formula; space group; case; method; remark; result
amorphous indium gallium oxide with an atomic In:Ga ratio of 3:1; -; "O atom (of a hydroxyl; neighbours In at 2.17 Å (which has 6 O), In at 2.20 Å (6 O); H at 0.972 Å; 0.97 Å from the defect) at interstitial H (charge -1; as a hydroxyl; nearest metals In at 2.4 Å, In at 2.6 Å, In at 2.8 Å, In at 2.8 Å and In at 3.5 Å)"; LAK ΔSCF on r²SCAN geometries; "a learned potential made the glass; it may ionize in a larger cell; metals trap two of the electrons, and in HSE06 such forms are almost never as stable as charge +1; includes a lasting rearrangement of the glass; without the cell's charged background, about 0.2 eV higher per unit of positive charge"; core-level O 1s binding-energy shift (relative to its element's mean in the defect-free film) 1.52 eV
ZnF2(110); -; reaction Zn* + 2 F* + PEt3(g) → Zn vacancy + ZnF2(PEt3)(g) at a top Zn atom (originally bonded to 5 F), 1.65 nm² cell; RPBE//r²SCAN+rVV10; not checked against measurements; overall reaction energy per atom removed 1.00 eV
amorphous Ga2O3; -; O atom (bonded to 3 Ga at 1.86 to 1.97 Å), defect-free, quenched sample 8; LAK on r²SCAN geometries; "such values missed their lab check; a learned potential made the glass"; quadrupole coupling C_Q of ¹⁷O 5.43 MHz
gas-phase electron-impact dissociative ionization ZrCl3(NiPr2) + e⁻ → Cl⁺ + ZrCl2(NiPr2) + 2e⁻; -; -; B2GP-PLYP-D3(BJ)//ωB97X-D3(BJ); not checked against measurements; thermochemical threshold energy at 0 K 18.07 eV
amorphous gallium zinc oxide with an atomic Ga:Zn ratio of 1:2; -; Zn atom (bonded to 5 O at 1.96 to 2.42 Å), non-defective cell, melt-quench realization 7; r²SCAN with semicore states; "such values missed their lab check; a learned potential made the glass"; quadrupole coupling C_Q of ⁶⁷Zn -14.4 MHz
amorphous InGaZnO4 with a surface OH density of 6.9 nm⁻²; -; reaction OH* + aniline → NHPh* + H2O (surface group's replacement), slab area 1.16 nm² per cell; HSE06-D3(BJ)//r²SCAN+rVV10; one patch of a glass that a learned potential made; "computed gap of the thin slab with its surface states (before the step) 3.00 eV; highest occupied level of the slab (before the step, relative to vacuum) -6.69 eV; lowest unoccupied level of the slab (before the step, relative to vacuum) -3.68 eV"
alpha-Al2O3; R-3c, #167; vacancy on the O sublattice neighboring a vacancy on the O sublattice (VO–VO), net magnetization 1 μB (q = +3), 0 μB (q = +2); HISS; "one charge is never the lowest (negative U); a lower electronic state was found; the pair isn't bound at some charges; such values missed their lab check"; "vertical emission energy if radiative (electron capture at charge +3) 4.56 eV; vertical photoionization energy (electron release from charge +2) 7.50 eV; vertical emission energy if radiative (hole capture at charge +2) 1.94 eV; vertical photoionization energy (hole release from charge +3) 4.89 eV"
ZrO2:Er (Pca2₁, 6.25% cation-site substitution, 1.56% of O sites vacant for charge balance); -; (001)-oriented film at -2% epitaxial strain, biaxial, one Zr30Er2O63 special quasirandom structure, uniform switching through the t-phase; r²SCAN+rVV10; 4f levels left out; "volume per cation site (at the transition state) 33.29 Å³; computed band gap (at the transition state) 4.1 eV"
cubic TiSrO3; -; Ti-site Na (NaTi); HSE06 hybrid DFT; the host's gap is unsure; "transition level above valence band (+1/-3) 0.92 eV; transition level below conduction band (+1/-3) 2.41 eV"
H/diamond(111) (one H on each outermost C); -; "band of the umbrella of CH3 bonded to N (mixed with the antisymmetric deformation of CH3 bonded to N; 6 modes per cell) at the reacting site after the step C-H* + Hf(NMe2)4 → C-Hf(NMe2)3* + HNMe2, supercell cross-section 0.9 nm²"; DFT (PBEsol); the product may have lower forms; harmonic wavenumber (intensity-weighted mean) 1371 cm-1
gas-phase dissociative electron attachment e⁻ + GaMe2(hmds) → GaMe2⁻ + hmds; -; hmds: bis(trimethylsilyl)amido; ωB97M-V//ωB97X-D3(BJ); not checked against measurements; thermochemical threshold energy at 0 K 3.17 eV
single Ag interstitial in a-C:H with 36% H content; -; total charge 0, sample mean over the set of cells; r2SCAN meta-GGA; "the glass is a bond-switching model; charge or spin leaves the guest in some cells"; "Bader charge of Ag (at the start of migration) 0.28 e; net spin moment (at the start of migration) 1 μB; distance from Ag to its nearest atom (at the start of migration) 1.88 Å; strain energy of the glass (at the start of migration) 2.40 eV"
reaction SiH3N(CH3)2* → N(CH3)2* + SiH3* on Si-terminated NiSi2(111) precovered with 3.5 N(CH3)2 per nm²; -; cell cross-section 1.15 nm^2; rev-vdW-DF2; "this method missed its lab check on clean surfaces' barriers; the layer rearranges into a higher form than its reference, and a lower one may exist"; "activation barrier from the adsorbed reactant 1.46 eV; energy of the transition state relative to the gas-phase reactant 0.99 eV"
SiH3SiHSiH3 adsorbed on Si-terminated TaSi2(10-12) precovered with 3.9 N(CH3)2 per nm²; -; 1.53 nm² cell; r²SCAN+rVV10//rev-vdW-DF2; "the same calculation in rev-vdW-DF2 missed its lab check on clean surfaces; the layer rearranges into a higher form than its reference, and a lower one may exist; an adsorbed state may be short-lived"; formation energy (against SiH4(g) and H2(g)) -0.69 eV
amorphous In-Ga-Zn-O (In:Ga:Zn = 3:2:1); -; O atom (bonded to 1 In, 1 Ga and 1 Zn at 1.85 to 2.17 Å), non-defective cell, melt-quench realization 6; r²SCAN with semicore states; "such values missed their lab check; a learned potential made the glass"; quadrupole coupling C_Q of ¹⁷O 4.85 MHz
cleavage of the In–O bond of the indium silicate cluster model In(OH)2(H2O)-OSi(OH)3 by HF2⁻ in water; -; 3 additional explicit water molecules, 1 M etchant, pathway in which the metal first binds the incoming group; ωB97M-V/SMD//B3LYP-D4; "this method missed its lab check; includes the metal's uptake of water; the metal may hold too few waters; forms with a further bridge, which can be much lower, were left out"; "Gibbs energy of the reactant complex relative to the separated reactants (25 °C) -50.4 kJ/mol; Gibbs energy of the first transition state relative to the separated reactants (In-F forms, 25 °C) -28.7 kJ/mol; Gibbs energy of the first intermediate relative to the separated reactants (with the bond whole and a new group other than water on the metal, 25 °C) -64.7 kJ/mol; Gibbs energy of the second transition state relative to the separated reactants (In-F forms, 25 °C) -39.4 kJ/mol; Gibbs energy of the second intermediate relative to the separated reactants (with the bond whole and a new group other than water on the metal, 25 °C) -68.6 kJ/mol; Gibbs energy of the third transition state relative to the separated reactants (2 H transfers, 25 °C) -44.5 kJ/mol"
F(ads) on the Al-terminated (100) face of RuAl; -; weakest-bound of 7 F_ads per cell (9.8 nm⁻²), lowest-energy site, the rest coadsorbed; rev-vdW-DF2; -; "height of F above the clean surface's top atoms 1.55 Å; distance from F to the nearest Al 1.86 Å; distance from F to the nearest other F of the layer 2.86 Å; Bader charge of F -0.91 e"
monoclinic HfO2; -; O-site C neighboring O-site S (CO–SO), charge -1, spin 1/2, on the O site with 4 Hf at a mean 2.20 Å and the O site with 3 Hf at a mean 2.08 Å, about C1 symmetry, nucleus: O with 3 Hf at 2.02 to 2.18 Å, 4.25 Å from the atom with the most spin; HSE06 hybrid DFT; this charge is never the stable one; "principal ¹⁷O hyperfine value (smallest in size) -3.55 MHz; principal ¹⁷O hyperfine value (middle in size) -3.60 MHz; principal ¹⁷O hyperfine value (largest in size) -9.30 MHz; core-polarization part of the isotropic ¹⁷O hyperfine coupling 1.44 MHz"
cleavage of one Mo–N(CH3)2 bond in adsorbed Mo((CH3)3CN)2(N(CH3)2)2 to give Mo((CH3)3CN)2(N(CH3)2)* + N(CH3)2* on the Mo(321) slab precovered by 5.4 CH3 species per nm²; -; cell cross-section 1.67 nm^2; harmonic transition-state theory on optB88-vdW//rev-vdW-DF2; "the same calculation in rev-vdW-DF2 missed its lab check on clean surfaces' barriers; the layer rearranges into a higher form than its reference, and a lower one may exist; an adsorbed state may be short-lived; the barrier may be far too high, as the path may not begin at the reactant's lowest pose; the saddle has no imaginary mode on a rigid slab; the search may have missed a lower arrangement of the layer; may be too fast, as any rise to the separated fragments isn't counted"; "log10 of the forward rate constant in s⁻¹ (200 °C) 4.1; log10 of the forward rate constant in s⁻¹ (300 °C) 5.6; log10 of the forward rate constant in s⁻¹ (400 °C) 6.7"
hexagonal La2O3; P-3m1, #164; La-site Al neighboring La-site Y (AlLa–YLa), spin-1/2 center with charge -1, near-Cs symmetry; DD-PBE0 on HSE06 geometries; -; "net spin on all the Al atoms 0.00 electrons; net spin on all the La atoms 0.43 electrons; net spin on all the O atoms 0.46 electrons; net spin on all the Y atoms 0.11 electrons"
Rh(C2H4)2 adsorbed on (110)-oriented, Al/Rh-terminated RhAl after prior adsorption of 4.0 Al(CH3) per nm²; -; cell cross-section 1.01 nm^2; RPBE//rev-vdW-DF2; "the same calculation in rev-vdW-DF2 missed its lab check on clean surfaces; an adsorbed state may be short-lived"; "formation energy (against Rh(s), CH4(g) and H2(g)) 4.85 eV; change in adsorption energy from the clean surface (positive if weaker) 0.53 eV"
amorphous In-Ga-Zn-O (In:Ga:Zn = 2:1:2); -; "O atom (bonded to 3 In; 3.08 Å from the defect) at an O vacancy holding two H (charge +2; as one H on metal and a hydroxyl; the missing O was bonded to 3 In and 1 Zn; nearest metals Zn at 1.9 Å, In at 2.1 Å, In at 2.2 Å, Ga at 3.7 Å and In at 3.8 Å)"; r2SCAN meta-GGA; "such values missed their lab check; a learned potential made the glass; the sign means little, as η is near 1"; "quadrupole coupling C_Q of ¹⁷O -3.59 MHz; field-gradient asymmetry η 0.93"
alpha-quartz SiO2; P3221; Al on Si's site next to interstitial Li, charge +1, spin 1/2, about C1 symmetry, nucleus: Al with 4 O at 1.67 to 1.82 Å and 1 Li at 2.58 Å, part of the defect, 1.82 Å from the atom with the most spin; HSE06 hybrid DFT; HSE06, which gave the structure, may spread the hole too far; "quadrupole coupling eQVzz/h of ²⁷Al -12.4 MHz; field-gradient asymmetry η 0.74; net spin on the atom (in its Voronoi cell) -0.007 electrons; net s spin on the atom (in its PAW sphere) -0.003 electrons; net p spin on the atom (in its PAW sphere) -0.006 electrons; net d spin on the atom (in its PAW sphere) -0.001 electrons"
surface step Rh(C2H4)(acac)* → Rh(C2H4)* + acac* on the Rh(100) surface; -; acac: acetylacetonate; rev-vdW-DF2; this method puts whole depositions too far uphill; reaction energy (each species adsorbed separately) 0.17 eV